| crystal | space group | system | theory | remark | result |
|---|---|---|---|---|---|
| hydroxylated MgO(111), with 13.1 bridging OH per nm² | - | recoil ejection of OH from the surface, whole OH group kicked along the outward surface normal, 3 O–Mg bonds to the surface, group's O atom 0.96 Å below the topmost atom, 0.91 nm² cell, 0 K | HSE06 on r²SCAN geometries | not checked against measurements | neutral OH removal energy at frozen geometry 5.77 eV |
| amorphous ternary oxide containing indium and zinc in a mole ratio of 1 to 1 | - | O atom (bonded to 3 In and 2 Zn at 2.09 to 2.32 Å), non-defective cell, melt-quench realization 6 | r²SCAN | such values missed their lab check; a learned potential made the glass | NQCC C_Q for ¹⁷O 1.02 MHz; ηQ 0.82 |
| initially bare Si(111), with adatoms and rest atoms (2×2), after adsorbing 5.9 HBr per nm² | - | removal of one surface atom as SiBr2(g), 1.53 nm² cell | HSE06//r²SCAN+rVV10 | not checked against measurements; a rebuilt layer, which a real surface needn't reach; an upper bound | removal energy at the easiest site found, with any ligands taken from the surface 1.34 eV |
| amorphous Hf2Si2O5N2 | - | one triplet O2 molecule, at one cell's lowest site, centred 2.35 Å from the nearest atom of the undisturbed glass, closest contact O to Hf 2.07 Å, at rest | r²SCAN+rVV10 | a learned potential made the glass; the search can miss sites where the gas takes an electron or reacts; the gas is partly an ion, which semilocal DFT favours; some of the gas's spin passes to the glass | highest harmonic frequency of the guest (host atoms fixed) 1050 cm⁻¹; 2nd highest guest harmonic frequency in the frozen-host approximation 480 cm⁻¹; guest harm. vib. freq. (3rd highest, glass fixed) 430 cm⁻¹; harmonic vibrational frequency of the guest's 4th highest mode with the glass atoms frozen 250 cm⁻¹; harmonic vibrational frequency of the guest's 5th highest mode with the glass atoms frozen 210 cm⁻¹; harmonic vibrational frequency of the guest's 6th highest mode with the glass atoms frozen 200 cm⁻¹ |
| hcp-Ru STGB (11-21)[1-100] with V solute | - | substituted for Ru where the boundary is most open, one solute atom per 0.84 nm² of grain boundary | r²SCAN | this method missed its lab check | dopant or impurity segregation energy, bulk Ru substitutional site as zero (negative if trapped) -0.33 eV |
| [Ca(H2SiO4)(H2O)6] in aqueous solution | - | capped octahedral, singlet, ligand bound by 1 O, protonated at O ×2; ligand, in any protonation state: silicate | ωB97M-V/SMD//B3LYP-D4 with no outer waters | - | highest occupied orbital eigenvalue εH -9.524 eV; lowest unoccupied MO energy (orbital may be spatially diffuse) 0.436 eV; implicit-solvent free energy of solvation -303.8 kJ mol⁻¹; electric dipole moment 25.19 D |
| bare Mo(110) surface | - | band of the C-H stretch of CH3 bonded to Mo and Si (the highest in wavenumber of 3 such; 2 modes per cell) at the reacting site before the step F* + SiMe3* → SiMe3F (earlier: SiMe3F dissociates at its bond to F), 1.1 nm² supercell | r²SCAN+rVV10 | such values missed their lab check in r2SCAN+rVV10 | harmonic vibrational frequency (intensity-weighted average) 3028 cm⁻¹; band position with Morse anharmonic correction 2898 cm⁻¹; harmonic wavenumber with deuterium substituted for hydrogen 2198 cm⁻¹ |
| aqueous conversion of [Fe(C3H4N2)2(H2O)4]²⁺ (octahedral, quintet, ligand bound by 2 ring N, protonated at ring N ×2) to [Fe(C3H4N2)2(H2O)3]²⁺ (trigonal bipyramidal, quintet, ligand bound by 2 ring N, protonated at ring N ×2) | - | balanced by liquid water; ligand, in any protonation state: pyrazole | LC-ωPBE-D3(BJ)/SMD//B3LYP-D4 with no outer waters | not checked against measurements | standard-state Gibbs free energy change (25 °C) -0.3 kJ mol⁻¹ |
| GaN (P63mc) with Sn on 2.78% of the N sites (1.2×10²¹ cm⁻³) | - | periodic array of neutral dopants, at the undoped r2SCAN lattice, no spin-orbit coupling | HSE06 on r²SCAN geometries | not checked against measurements | theoretical mean energy of the lowest minority-spin Sn p level in the gap (above the valence band edge) 1.65 eV; theoretical bottom of the lowest minority-spin Sn p level in the gap (above the valence band edge) 1.48 eV; theoretical top of the lowest minority-spin Sn p level in the gap (above the valence band edge) 1.78 eV; filling of the lowest minority-spin Sn p level in the gap 100 %; share on Sn of the lowest minority-spin Sn p level in the gap 36 % |
| monoclinic HfO2 | P21/c | Au on Hf's site, charge -3, Au relaxed off the site, like an interstitial beside a vacancy | PBEsol | - | on-site spring constant k_min of gold in the most compliant direction 4.5 eV/Å²; intermediate principal value of the onsite force-constant tensor Φii of the gold atom 7.5 eV/Å²; Au self-force constant along the stiffest principal axis 33.7 eV/Å² |
| OH-terminated α-Al2O3(0001) with 15.3 bridging OH nm⁻² | - | band of the O-H stretch of hydrogen-bonded OH bonded to two Al (the 4th highest in wavenumber of 4 such; one mode per cell) at the reacting site after the step O-H* + (O)2HfCl2* → (O)3HfCl* + HCl (earlier: HfCl4 binds at O-H and loses Cl as HCl, then the grafted group loses Cl as HCl to another O-H), 1.4 nm² supercell | PBEsol | not checked against measurements; the product may have lower forms; rough, from few k-points | sum of the two in-plane components of the infrared intensity per cell 780 km/mol |
| a Ga vacancy near the interface of Al2O3 on As-terminated In0.5Ga0.5As(001) | - | 5.4 Å into the In0.5Ga0.5As from interface 2, the lower As-terminated (001) face of In0.5Ga0.5As against Al2O3, at a site bonded to 4 As | HSE06 | one site in one model; the defect moves or rebonds away from this site; includes a wider rearrangement of the stack; not converged with the cell's size; this method missed its lab check | trap energy ET − EV for the +1/-1 transition, with respect to the In0.5Ga0.5As valence band 0.48 eV; depth of the (+1/-1) level below the In0.5Ga0.5As conduction band minimum 0.04 eV; ε(+1/-1) − E_VBM, a-Al2O3 4.07 eV; EC − Et (+1/-1, a-Al2O3) 1.37 eV |
| the reaction Ni(CH2CHCH2)2* → Ni(CH2CHCH2)(CH2CHCH)* + H* on Si-terminated NiSi2(111) precovered with 5.2 CH2CHCH2 per nm² | - | 1.15 nm² cell | r²SCAN+rVV10//rev-vdW-DF2 | the same calculation in rev-vdW-DF2 missed its lab check on clean surfaces' barriers; the layer has a lower arrangement that the search missed; the layer rearranges into a higher form than its reference, and a lower one may exist; the search may have missed a lower arrangement of the layer; it binds differently on the clean surface | TS energy shift, covered minus clean surface, gas-referenced 2.79 eV |
| α-cristobalite SiO2(101) surface with 4.9 single silanol groups/nm² | - | reaction O-H* + [Cu(iPr-amd)]2 → O-Cu2(iPr-amd)* + HiPr-amd (first ligand exchange; iPr-amd = N,N'-diisopropylacetamidinato), 1.63 nm² surface cell | r²SCAN+rVV10 | - | vacuum-referenced highest occupied level of the reacted slab once any volatile product has desorbed -4.38 eV; post-reaction slab LUMO (vs. vacuum, any volatile product removed) -0.95 eV; Δμ⊥ per cell after the step vs. the surface before it (positive outward, any gas product removed) 0.69 e Å |
| c-indium(III) oxide | - | Mg incorporated on the In sublattice next to Ti incorporated on the In sublattice, charge +1, spin 1/2, on the In site with 6 O at a mean 2.18 Å and the In site with 6 O at a mean 2.19 Å, about C1 symmetry, nucleus: In with 6 O at 2.12 to 2.36 Å, 2.36 Å from the atom with the most spin | r²SCAN on HSE06 geometries | a lower, rearranged state exists; the isotropic part lacks core polarization | isotropic hyperfine coupling constant a_iso for ¹¹⁵In -27.6 MHz; axial component of the ¹¹⁵In hyperfine tensor, (A∥ − a_iso)/2 -1.43 MHz |
| decomposition of chemisorbed or physisorbed CHCHNH to surface-bound CHCHN and H on Co/Si-terminated CoSi2(110) | - | - | r²SCAN+rVV10//rev-vdW-DF2 | not checked against measurements | reaction energy with each species adsorbed separately 0.31 eV |